GaN, Zn$_{Ga}$–F$_{N}$ complex, charge 0, spin 1/2, about C1 symmetry, nucleus: Ga with 4 N at 1.94 to 1.95 Å, 3.15 Å from the atom with the most spin | DFT-HSE06 (remark: this charge is never the stable one; the isotropic part lacks core polarization) | principal value of A(⁶⁹Ga) closest to zero 67.2 MHz | intermediate-magnitude principal value of the ⁶⁹Ga hyperfine tensor 67.7 MHz | ⁶⁹Ga A-tensor eigenvalue of largest magnitude 76.6 MHz